Compound	Space group	Case	Theory	Result
potassium aluminum titanium oxide (KAlTi2O6)	No. 38	with the lattice vectors of KAlZr2O6	GGA-PBEsol	mean nearest-neighbour (NN) spacing 1.906 Å; mean distance d_avg of the 4 nearest atoms from the Ti site 1.894 Å
WSeTe	-	2D slab	GGA-PBEsol	mean nearest-neighbour (NN) spacing 2.631 Å; distance between the outermost atomic planes 4.194 Å; lattice parameter along the a axis 3.347 Å; unit cell dimension b 5.954 Å; mean distance d_avg of the 8 nearest atoms from the W site 2.700 Å
tin cadmium oxide (SnCdO2)	No. 99	with the lattice vectors of SnZnO2	PBE+D3(BJ)	mean nearest-neighbour (NN) spacing 2.195 Å; mean distance d_avg of the 4 nearest atoms from the Cd site 2.231 Å
lanthanum yttrium aluminum oxide (LaYAl2O6)	No. 155	uniaxial strain ∥ [0001]: -3%, transverse dimensions constant	GGA-PBE	mean nearest-neighbour (NN) spacing 1.988 Å; shortest La–neighbor distance in the first coordination shell 2.404 Å; longest La bond length in the first coordination shell 2.404 Å
tungsten zirconium silicide (WZr3Si4)	No. 6	with the lattice vectors of WTi3Si4	GGA-PBE	mean nearest-neighbour (NN) spacing 2.466 Å; mean distance d_avg of the 7 nearest atoms from the Zr site 2.627 Å
zirconium niobium nitride (ZrNbN2)	No. 156	[1-100], [0001] shear strain component = +0.75%	LDA	mean nearest-neighbour (NN) spacing 2.024 Å; shortest N–neighbor distance in the first coordination shell 1.978 Å; longest N bond length in the first coordination shell 2.119 Å
Ga3AsSb2	No. 44	(001) plane strained biaxially by +2.4%, remaining dimensions unchanged	GGA-PBEsol	mean nearest-neighbour (NN) spacing 2.569 Å; shortest As–neighbor distance in the first coordination shell 2.506 Å; longest As bond length in the first coordination shell 2.560 Å
Cd2LaSbO6	No. 148	-	GGA-PBEsol	mean nearest-neighbour (NN) spacing 2.084 Å; lattice parameter along the a axis 5.796 Å; mean distance d_avg of the 9 nearest atoms from the Cd site 2.734 Å
tungsten molybdenum nitride (WMoN)	No. 10	[010], [100] shear strain component = +1.5%	r²SCAN	mean nearest-neighbour (NN) spacing 2.147 Å; shortest W–neighbor distance in the first coordination shell 2.139 Å; longest W bond length in the first coordination shell 2.154 Å
intermetallic TiW2	No. 65	(001) plane strained biaxially by +1.5%, remaining dimensions unchanged	GGA-PBE	mean nearest-neighbour (NN) spacing 2.740 Å; shortest Ti–neighbor distance in the first coordination shell 2.738 Å; longest Ti bond length in the first coordination shell 3.228 Å
HfSn3Se6S2	-	2D slab, strained +0.75% along both in-plane axes	GGA-PBEsol	mean nearest-neighbour (NN) spacing 2.648 Å; distance between the outermost atomic planes 3.205 Å; shortest Sn–neighbor distance in the first coordination shell 2.621 Å; longest Sn bond length in the first coordination shell 2.713 Å
lead tin oxide (PbSnO3)	No. 99	with the lattice vectors of PbTiO3	rev-vdW-DF2	mean nearest-neighbour (NN) spacing 2.095 Å; average distance from the Sn site to the atoms in its nearest-neighbour shell 1.982 Å
PbSi4C5	No. 160	(0001) plane strained biaxially by -3.6%, remaining dimensions unchanged	GGA-PBE	mean nearest-neighbour (NN) spacing 1.891 Å; shortest C–neighbor distance in the first coordination shell 1.816 Å; longest C bond length in the first coordination shell 1.900 Å
BiSb7Te12	No. 160	(0001) plane strained biaxially by +2%, remaining dimensions unchanged	PBE+D3(BJ)	mean nearest-neighbour (NN) spacing 3.057 Å; shortest Bi–neighbor distance in the first coordination shell 3.109 Å; longest Bi bond length in the first coordination shell 3.217 Å
copper gold oxide (CuAuO2)	No. 166	with the lattice vectors of CuInO2	GGA-PBE	mean nearest-neighbour (NN) spacing 1.934 Å; mean distance d_avg of the 6 nearest atoms from the Au site 2.221 Å
tungsten vanadium sulfide (WVS4)	-	2D slab, strained +2.4% along both in-plane axes	GGA-PBEsol	mean nearest-neighbour (NN) spacing 2.368 Å; distance between the outermost atomic planes 2.991 Å; shortest W–neighbor distance in the first coordination shell 2.392 Å; longest W bond length in the first coordination shell 2.405 Å
intermetallic ScNiBi	No. 216	with the lattice vectors of YNiBi	GGA-PBEsol	mean nearest-neighbour (NN) spacing 2.767 Å; mean distance d_avg of the 4 nearest atoms from the Sc site 2.767 Å
Mg3Zn4S3Se4	No. 44	(001) plane strained biaxially by -4.5%, remaining dimensions unchanged	GGA-PBEsol	mean nearest-neighbour (NN) spacing 2.345 Å; shortest Mg–neighbor distance in the first coordination shell 2.370 Å; longest Mg bond length in the first coordination shell 2.466 Å
niobium molybdenum tungsten sulfide (Nb2MoWS8)	-	2D slab, strained +1% along both in-plane axes	GGA-PBE	mean nearest-neighbour (NN) spacing 2.446 Å; distance between the outermost atomic planes 3.139 Å; shortest W–neighbor distance in the first coordination shell 2.429 Å; longest W bond length in the first coordination shell 2.434 Å
barium zirconium tin oxide (Ba3ZrSn2O9)	No. 47	with the lattice vectors of Pb3ZrSn2O9	GGA-PBEsol	mean nearest-neighbour (NN) spacing 2.215 Å; average distance from the Ba site to the atoms in its nearest-neighbour shell 2.899 Å
intermetallic NiAg3	No. 123	uniaxial strain ∥ [110]: -1.5%, transverse dimensions constant	GGA-PBEsol	mean nearest-neighbour (NN) spacing 2.657 Å; shortest Ni–neighbor distance in the first coordination shell 2.611 Å; longest Ni bond length in the first coordination shell 2.795 Å
Sb4AlP2As3	I-4m2	on the lattice of In4AlP2As3	GGA-PBEsol	mean nearest-neighbour (NN) spacing 2.506 Å; mean distance d_avg of the 4 nearest atoms from the Sb site 2.613 Å
barium hafnium tin oxide (Ba3HfSn2O9)	No. 123	with the lattice vectors of Ba3HfTi2O9	GGA-PBE	mean nearest-neighbour (NN) spacing 2.217 Å; mean distance d_avg of the 6 nearest atoms from the Sn site 2.049 Å
titanium niobium boride (TiNbB2)	No. 123	with the lattice vectors of TiNbC2	GGA-PBE	mean nearest-neighbour (NN) spacing 2.199 Å; mean distance d_avg of the 6 nearest atoms from the B site 2.208 Å